DFT results

the Nb2IrPd(110) surface [P4/mmm, tetragonal] (slab thickness = 4.0 Å) was studied in HSE06, where its theoretical bandgap equals 0.00 eV. Within OFR2, a neutral Ga-site vacancy in Mg3Pt2PdGa3 [P31m, trigonal] (cell size N_atoms = 27) is found to have a density of states within about 0.4 eV of the Fermi energy of 0.340 states/eV per atom. Ga substituting for Al in PdAl [P213] (1 in 16) was studied in r2SCAN+SOC, where its energy of substitution equals 0.56 eV. As substituting for Zn in Ag2ZnSiO4 [Pc] (1 in 4) was studied in PBEsol, where its energy of substitution equals 2.21 eV. Within HSE06, a substitutional Zn impurity (site 1 of 2) in germanium (Ge) [P43212, tetragonal] (1 in every 48 substituted) is found to have an energy of substitution of 1.48 eV. Within r2SCAN, a neutral Rb vacancy (8-fold site) in Rb3AlF6 [I4/m] (30-atom cell, from the pure elements) (remark: doubtful: it includes the strain energy of another functional's geometry) is found to have a formation energy E_f of 6.91 eV. The (100) surface of alpha-TeO2 [P41212] (12.1 Å film) was studied in r2SCAN+D4, where its electron affinity (EA) equals 2.59 eV. Mg2CdSc6In3 [C2/m, monoclinic] was studied in r2SCAN, where its elastic-constant Debye temperature T_D equals 340.1 K. Within PBEsol, a neutral Sb interstitial in Ca3SbBr3 [Pm-3m, cubic] (28-atom host supercell, chemical potentials taken from the elemental phases) is found to have a formation energy E_f of 2.67 eV. Within r2SCAN, the (001) surface of HgPb2Br4 [C2/m] (14.4 Å film) is found to have a surface formation energy of 0.13 J/m2. the InGaAl2O6(100) surface [C2/c, monoclinic] (slab thickness = 8.0 Å) was studied in PBEsol, where its surface formation energy equals 0.45 J/m2. Within PBEsol+D3(BJ), a neutral Cs-on-K antisite in CsKMg2Sb2 [P4mm, tetragonal] (24-atom host supercell, chemical potentials taken from the elemental phases) (remark: doubtful: it includes the strain energy of another functional's geometry) is found to have a formation energy E_f of -0.39 eV. europium dihydride (EuH2) [Pnma, orthorhombic] was studied in PBEsol, where its magnetic moment equals 2.33 μB per atom. Within PBEsol, the PdAg3(0001) surface [P63/mmc, hexagonal] (slab thickness = 11.6 Å) (remark: doubtful) is found to have a density of states within about 0.2 eV of the Fermi energy of 0.293 states/eV per atom. the SrMgAgAl2(010) surface [Imm2, orthorhombic] (slab thickness = 6.8 Å) was studied in AM05, where its E_vac − E_F equals 2.97 eV. Li6P2Te3Se5 [P1, triclinic] was studied in LDA (remark: doubtful: it includes the strain energy of another functional's geometry), where its ΔE_f equals -0.64 eV per atom.